Calculated properties

Compound; Space group; Theory; Formation energy [eV per atom]
LiOsSn2O6; Fm-3m; PBE; -1.1